ordered In0.5Ga0.5As in Pmn2_1, no. 31, on the lattice of InGaP2 by DFT-r2SCAN → mean electron mass 0.06 electron masses
Mg2P2O7 in C2/m, no. 12, on the lattice of Mg2As2O7 by LAK → mean electron mass 0.44 electron masses
HfSiO4 in P-6m2, no. 187, -1.5% biaxial strain in the (0001) plane by r2SCAN+rVV10 → mean electron mass 0.67 electron masses
K2NaCl3 in I4/mmm, no. 139 by WC → mean electron mass 0.44 electron masses
BeBrCl in Pbam, no. 55 by PBE+D3(BJ) → mean electron mass 0.47 electron masses
K2SeBr6 in Fm-3m by DFT-r2SCAN → mean electron mass 0.36 electron masses
Pb2ZrHfO6 in R3m, no. 160, +1.6% uniaxial strain along [0001], other dimensions held by DFT-PBE → mean electron mass 0.38 electron masses
ScN in P6_3/mmc, no. 194, -0.75% biaxial strain in the (0001) plane by DFT-PBE → mean electron mass 0.36 electron masses
In3AlGa2P6 in P31m, no. 157, -2% biaxial strain in the (0001) plane by PBE+D4 (remark: doubtful) → mean electron mass 0.12 electron masses
HfSiC2 in P63mc by DFT-PBE → mean electron mass 0.33 electron masses
Cd5ZnS6 in R3, no. 146, -1% biaxial strain in the (0001) plane by DFT-PBEsol → mean electron mass 0.13 electron masses
LaFeO3 in R3m by DFT-PBE (remark: doubtful) → mean electron mass 4.24 electron masses
cubic GeTiO3 by DFT-PBE → mean electron mass 0.29 electron masses
AlNbO4 in P-4m2 by rSCAN (remark: doubtful) → mean electron mass 0.76 electron masses
ZrO2 in I4_1/amd, no. 141, on the lattice of TiO2 by DFT (LDA) → mean electron mass 0.45 electron masses
ScGa2Al2N5 in R3m, no. 160, at 10 GPa by DFT-PBE (remark: doubtful) → mean electron mass 1.50 electron masses